Computed values

We ran transition-state theory on rev-vdW-DF2//r2SCAN+rVV10 on bis(cyclopentadienyl)nickel adsorbed on a full inhibitor layer of butanethiol (bound by BuSH → C4H9S* + ½ H2; 5.6 per nm²), less one molecule per cell, on clean TiN (100) facet (1.78 nm² cell, gas at 10 Pa) (remark: not checked against measurements; the reference layer relaxed to a lower form; with estimated vibrations) and found that its base-10 logarithm of the equilibrium fractional coverage of the intact adsorbate at 250 °C, without reactions is -9.6.

When MoOCl4 adsorbed on low-cristobalite SiO₂(101) carrying 4.9 surface-bound OCH₃ species per nm² (1.63 nm² cell, gas at 10 Pa) is calculated with transition-state theory on HSE06-D3(BJ)//r2SCAN+rVV10 (remark: not checked against measurements), the base-10 logarithm of the equilibrium fractional coverage of the intact adsorbate at 250 °C, without reactions is -7.0.

We ran transition-state theory on optB88-vdW//r2SCAN+rVV10 on (cyclopentadienyl)tris(dimethylamido)hafnium adsorbed on a full inhibitor layer of benzenethiol (bound by PhSH → C6H5S* + ½ H2; 1.9 per nm²) on pristine Ru(0001) (1.57 nm² cell, gas at 10 Pa) (remark: not checked against measurements; with estimated vibrations) and found that its base-10 logarithm of the equilibrium fractional coverage of the intact adsorbate at 250 °C, without reactions is -6.2.

When MoO2Cl2 adsorbed on a full inhibitor layer of butanethiol (bound by BuSH + NH2* → C4H9S* + NH3; 3.4 per nm²) on Si(100)-(2×1), with one NH2 and one H on each dimer, and every NH2 on the same side of the row (1.18 nm² cell, gas at 10 Pa) is calculated with transition-state theory on HSE06-D3(BJ)//r2SCAN+rVV10 (remark: not checked against measurements; with estimated vibrations), the base-10 logarithm of the equilibrium fractional coverage of the intact adsorbate at 400 °C, without reactions is -9.6.

We ran transition-state theory on r2SCAN+rVV10 on H2 adsorbed on amorphous WO3 with 4.1 OH per nm² (a model of tungsten's native oxide), carrying the product of MoF6 → MoF5* + F* (1.46 nm² cell, gas at 10 Pa) (remark: not checked against measurements; one patch of a glass that a learned potential made; the precursor's own reaction is doubtful) and found that its base-10 logarithm of the equilibrium fractional coverage of the intact adsorbate at 250 °C, without reactions is -7.9.

We ran transition-state theory on optB88-vdW//r2SCAN+rVV10 on bis(ethylcyclopentadienyl)ruthenium adsorbed on (0001) surface of β-Si₃N₄ bearing 6.0 chlorine atoms and 6.0 NH groups per square nanometer (1.50 nm² cell, gas at 10 Pa) (remark: not checked against measurements) and found that its base-10 logarithm of the equilibrium fractional coverage of the intact adsorbate at 250 °C, without reactions is -6.6.

We ran transition-state theory on optB88-vdW//r2SCAN+rVV10 on tricarbonyl(trimethylenemethane)ruthenium adsorbed on a full inhibitor layer of (dimethylamino)trimethylsilane (bound by SiMe3(NMe2) → SiC3H9* + C2H6N*; 0.8 per nm²) on clean a-HfO₂ surface (1.19 nm² cell, gas at 10 Pa) (remark: not checked against measurements; one patch of a glass that a learned potential made; with estimated vibrations) and found that its base-10 logarithm of the equilibrium fractional coverage of the intact adsorbate at 250 °C, without reactions is -2.7.

We ran transition-state theory on HSE06-D3(BJ)//r2SCAN+rVV10 on (1-ethyl-1,4-cyclohexadiene)(ethylbenzene)ruthenium adsorbed on amorphous MoO3 with 4.1 OH per nm² (a model of molybdenum's native oxide) (1.46 nm² cell, gas at 10 Pa) (remark: not checked against measurements; one patch of a glass that a learned potential made) and found that its base-10 logarithm of the equilibrium fractional coverage of the intact adsorbate at 250 °C, without reactions is 0.0.

We ran transition-state theory on optB88-vdW//r2SCAN+rVV10 on tetrakis(dimethylamido)hafnium adsorbed on a full inhibitor layer of (dimethylamino)trimethylsilane (bound by SiMe3(NMe2) + H* → SiC3H9* + C2H7N; 2.8 per nm²) on hydroxylated wz-ZnO(0001) slab with a bridging OH surface density of 5.6 nm⁻² (1.44 nm² cell, gas at 10 Pa) (remark: not checked against measurements; the polar slab has an unscreened field; with estimated vibrations) and found that its base-10 logarithm of the equilibrium fractional coverage of the intact adsorbate at 250 °C, without reactions is -8.8.

When tetrakis(dimethylamido)hafnium adsorbed on GaN(0001) with 0.75 ML OH + 0.25 ML H₂O on the surface Ga atoms (1.05 nm² cell, gas at 10 Pa) is calculated with transition-state theory on HSE06-D3(BJ)//r2SCAN+rVV10 (remark: not checked against measurements; a lower, reacted state exists; the polar slab has an unscreened field; the slab has a lower form), the base-10 logarithm of the equilibrium fractional coverage of the intact adsorbate at 250 °C, without reactions is -9.8.

We ran transition-state theory on rev-vdW-DF2//r2SCAN+rVV10 on tetrakis(dimethylamido)hafnium adsorbed on Ge(100)-(2×1), with one H on each dimer atom (1.28 nm² cell, gas at 10 Pa) (remark: not checked against measurements) and found that its base-10 logarithm of the equilibrium fractional coverage of the intact adsorbate at 250 °C, without reactions is -10.1.

We ran transition-state theory on optB88-vdW//r2SCAN+rVV10 on HfCl4 adsorbed on a full inhibitor layer of phenol (bound by phenol → C6H5O* + ½ H2; 4.7 per nm²) on bare Cu(111) (1.48 nm² cell, gas at 10 Pa) (remark: not checked against measurements; with estimated vibrations) and found that its base-10 logarithm of the equilibrium fractional coverage of the intact adsorbate at 250 °C, without reactions is -8.4.

When H2 adsorbed on a full inhibitor layer of (diethylamino)trimethylsilane (bound by SiMe3(NEt2) → C4H10N* + SiC3H9*; 1.3 per nm²) on bare Mo(110) (1.54 nm² cell, gas at 10 Pa) is calculated with transition-state theory on optB88-vdW//r2SCAN+rVV10 (remark: r2SCAN+rVV10 missed its lab check on layers' densities and losses), the base-10 logarithm of the equilibrium fractional coverage of the intact adsorbate at 250 °C, without reactions is -9.7.

We ran transition-state theory on ωB97M-V//r2SCAN+rVV10 on H2 adsorbed on hydroxylated monoclinic ZrO2(-111), with 4.5 bridging OH per nm², carrying the product of Ru(dmbd)(CO)3 → Ru(dmbd)(CO)2* + CO (1.33 nm² cell, gas at 10 Pa) (remark: not checked against measurements) and found that its base-10 logarithm of the equilibrium fractional coverage of the intact adsorbate at 250 °C, without reactions is -7.6.

We ran transition-state theory on optB88-vdW//r2SCAN+rVV10 on MoO2Cl2 adsorbed on a full inhibitor layer of aniline (bound by aniline + OH* → C6H6N* + H2O; 3.6 per nm²), less one molecule per cell, on wurtzite CoO(0001) with 5.7 bridging OH per nm² (a model of native cobalt oxide) (1.40 nm² cell, gas at 10 Pa) (remark: not checked against measurements; this method nearly closes the oxide's gap; with estimated vibrations) and found that its base-10 logarithm of the equilibrium fractional coverage of the intact adsorbate at 400 °C, without reactions is 0.0.

When tricarbonyl(2,3-dimethylbutadiene)ruthenium adsorbed on clean TiC (100) facet (1.21 nm² cell, gas at 10 Pa) is calculated with transition-state theory on r2SCAN+rVV10 (remark: not checked against measurements), the base-10 logarithm of the equilibrium fractional coverage of the intact adsorbate at 250 °C, without reactions is 0.0.

We ran transition-state theory on optB88-vdW//r2SCAN+rVV10 on MoCl5 adsorbed on a full inhibitor layer of bis(dimethylamino)dimethylsilane (bound by SiMe2(NMe2)2 → SiC4H12N* + C2H6N*; 1.3 per nm²), less one molecule per cell, on clean distorted cubic-phase TaN(100) (1.54 nm² cell, gas at 10 Pa) (remark: not checked against measurements; its electronic state is in doubt; the ideal slab's distortion is peculiar to this cell; with estimated vibrations) and found that its base-10 logarithm of the equilibrium fractional coverage of the intact adsorbate at 400 °C, without reactions is 0.0.

When dicarbonyl(methylcyclopentadienyl)(nitrosyl)molybdenum adsorbed on a full inhibitor layer of butanethiol (bound by BuSH → C4H9S* + ½ H2; 6.1 per nm²), less one molecule per cell, on pristine W(110) (1.48 nm² cell, gas at 10 Pa) is calculated with transition-state theory on r2SCAN+rVV10 (remark: not checked against measurements; it binds more strongly between the inhibitors; the reference layer relaxed to a lower form; with estimated vibrations), the base-10 logarithm of the equilibrium fractional coverage of the intact adsorbate at 250 °C, without reactions is -8.6.

When HfCl4 adsorbed on a full inhibitor layer of 3-hexyne (bound by hexyne → C6H10*; 0.6 per nm²) on disordered RuO₂ layer on Ru(0001), with 3.8 OH per nm² (a model of ruthenium's native oxide) (1.57 nm² cell, gas at 10 Pa) is calculated with transition-state theory on r2SCAN+rVV10 (remark: not checked against measurements; one patch of a glass that a learned potential made; with estimated vibrations), the base-10 logarithm of the equilibrium fractional coverage of the intact adsorbate at 250 °C, without reactions is 0.0.

We ran transition-state theory on r2SCAN+rVV10 on H2 adsorbed on amorphous TiO₂ with 4.1 OH per nm² after the reaction O-H* + MoCp2H2 → O-MoH(C₅H₅)₂* + H₂ (1.46 nm² cell, gas at 10 Pa) (remark: not checked against measurements; one patch of a glass that a learned potential made) and found that its base-10 logarithm of the equilibrium fractional coverage of the intact adsorbate at 250 °C, without reactions is -7.2.

When bis(ethylbenzene)molybdenum adsorbed on 4H-SiC(0001) with 1 ML of H (one atop each surface Si) (0.98 nm² cell, gas at 10 Pa) is calculated with transition-state theory on rev-vdW-DF2//r2SCAN+rVV10 (remark: not checked against measurements; a structure isn't fully relaxed; crowded by its periodic images; on the hexagonally stacked one of this polytype's two terraces), the base-10 logarithm of the equilibrium fractional coverage of the intact adsorbate at 250 °C, without reactions is -7.5.

We ran transition-state theory on optB88-vdW//r2SCAN+rVV10 on MoF6 adsorbed on hydroxylated rutile SnO2(110), with 4.7 terminal OH and 4.7 bridging OH per nm² (1.29 nm² cell, gas at 10 Pa) (remark: not checked against measurements; includes a surface proton's move; sensitive to the slab's thickness) and found that its base-10 logarithm of the equilibrium fractional coverage of the intact adsorbate at 250 °C, without reactions is -4.0.

When tetrakis(dimethylamido)hafnium adsorbed on a full inhibitor layer of butanethiol (bound by BuSH → C4H9S* + ½ H2; 6.5 per nm²), less one molecule per cell, on clean NiAl (110) facet (0.92 nm² cell, gas at 10 Pa) is calculated with transition-state theory on rev-vdW-DF2//r2SCAN+rVV10 (remark: not checked against measurements; the reference layer relaxed to a lower form; with estimated vibrations), the base-10 logarithm of the equilibrium fractional coverage of the intact adsorbate at 250 °C, without reactions is -9.0.

When bis(ethylcyclopentadienyl)ruthenium adsorbed on bare (010) surface plane of NiSi (Pnma indexing, shortest cell edge along b) (1.13 nm² cell, gas at 10 Pa) is calculated with transition-state theory on optB88-vdW//r2SCAN+rVV10 (remark: not checked against measurements; crowded by its periodic images; the adsorbed molecule has a nearly broken bond; the slab has a lower form), the base-10 logarithm of the equilibrium fractional coverage of the intact adsorbate at 250 °C, without reactions is 0.0.